{"formula": "MgBe2P2", "sg": "#164", "xc": "PBE0-1/3", "calculated smallest direct gap [eV]": 4.729}
{"formula": "AgCuAl2S4", "sg": "I-42m", "xc": "DFT (PBEsol)", "elastic Debye temperature [K]": 332.4}